compound; system; method; remark; E − E_wz [meV per formula unit]
Sc-doped layered hexagonal GaN (33.3% of cation sites, layers held flat); unstressed, disorder represented by a single Ga32Sc16N48 quasirandom cell; HSE06 on r2SCAN+rVV10 geometries; not checked against measurements; 209.0
rock-salt GaN co-doped with 12.5 at.% Zn and 12.5 at.% Zr (cation basis); unstressed, disorder represented by a single Ga36Zn6Zr6N48 quasirandom cell; r2SCAN; the same calculation in r2SCAN+rVV10 missed its lab check; 648.0
Mg-doped layered hexagonal ZnO (75% of cation sites, layers held flat); unstressed, disorder represented by a single Mg36Zn12O48 quasirandom cell; PBEsol; not checked against measurements; -39.7
(Ca, O)-codoped zb-AlN (Ca on 8.33% of cation sites, O on 8.33% of anion sites); unstressed, disorder represented by a single Al44Ca4N44O4 quasirandom cell; LDA; not checked against measurements; 45.1
halite-structured GaN with a cation-site Mg occupancy of 6.25% and compensating nitrogen vacancies making up 2.08% of the N sublattice; unstressed, disorder represented by a single Ga45Mg3N47 quasirandom cell; r2SCAN+rVV10; this method missed its lab check; 734.4
Sc-doped layered hexagonal AlN (12.5% of cation sites, layers held flat); unstressed, disorder represented by a single Al42Sc6N48 quasirandom cell; r2SCAN; not checked against measurements; 165.5
rock-salt Al0.83Sc0.17N doped with 12.5 at.% Lu (cation basis); unstressed, disorder represented by a single Al34Sc8Lu6N48 quasirandom cell; r2SCAN; the same calculation in r2SCAN+rVV10 missed its lab check; 240.0
Al0.67Sc0.33N, layered hexagonal, buckling suppressed by constraint, cation-site dopants Mg (2.08%) and Hf (2.08%); unstressed, disorder represented by a single Al30Sc16HfMgN48 quasirandom cell; LDA; not checked against measurements; 19.7
halite-structured GaN with a cation-site Be occupancy of 6.25% and compensating nitrogen vacancies making up 2.08% of the N sublattice; unstressed, disorder represented by a single Ga45Be3N47 quasirandom cell; r2SCAN+rVV10; this method missed its lab check; 822.7
GaN, layered hexagonal, buckling suppressed by constraint, cation-site dopants Zn (25%) and Zr (25%); unstressed, disorder represented by a single Ga24Zn12Zr12N48 quasirandom cell; PBEsol; not checked against measurements; 174.6
zinc blende Al0.75Sc0.25N with Ca on 6.25% of the cation sites and compensating vacancies on 2.08% of the N sites; stress-free, one quasi-random Al33Sc12Ca3N47 cell; r2SCAN+rVV10; not checked against measurements; 133.9
In-doped layered hexagonal AlN (25% of cation sites, layers held flat); unstressed, disorder represented by a single Al36In12N48 quasirandom cell; PBEsol; not checked against measurements; 300.3